compound & space group & case & theory & substitution energy [eV] \\
\hline
LiHfPtAl & F-43m & Ge_Al center, substitution level 1/8 & DFT-r2SCAN & 1.6 \\